Calculated properties

PBEsol run on CaZn2Al2, (100) film, about 8 Å thick, with Ga for the outermost Al finished: WF = 3.87 eV